Simulation summary

Formula  Space group  Case  Method  Remark  Result  measured
BiScNa2Sb  P4/nmm  +1.6% equibiaxial strain in (001)  DFT (PBEsol)  -  out-of-plane strain normal to (001) -0.977 %  -
NiCoBr4  -  2D sheet  DFT-LDA  -  net spin moment 0.79 Bohr magnetons per atom  -
Cd2SrAs2  P-3m1  -  DFT (PBEsol)  -  calculated electronic band gap 0.18 eV  -
orthorhombic perovskite rubidium niobate  -  -  GW (G0W0 from PBE)  -  calculated electronic band gap 3.50 eV  -
potassium silicofluoride  Fm-3m  -  DFT-LDA  -  unit-cell parameter a 7.786 Å; calculated density 3.100 g/cc; average nearest-neighbor distance 1.933 Å; minimum distance from K to its nearest neighbors 2.764 Å; longest center-to-vertex distance in the K coordination polyhedron 2.764 Å  a = 8.19 Å (J1_1 (K2PtCl6 type), diffraction), density 2.665 g/cm³ (hieratite, synthetic)
Nb2YLaO8  C2  under uniaxial strain of -0.5% in the [010] direction  r2SCAN+rVV10  -  energy difference ΔE with respect to the unstrained lattice 0.175 meV/atom; uniaxial tensile stress (negative in compression) -0.862 GPa  -
HfS3  P21/m  -2% uniaxial strain along [001]  PBE+D3(BJ)  -  atomic volume 19.6 A^3/atom  -
Al2InScN4  I-4  -  DFT-LDA  doubtful  directionally averaged hole effective mass (harmonic mean) 1.498 m_0  -